Q: What does BEEF-vdW give for TaMoRu5Co (space group I4mm) (remark: doubtful: it includes the strain energy of another functional's geometry)?
A: The energy of mixing from Ta2Ru5Co and Mo2Ru5Co in the P4/mmm structure is -3.255 meV/atom.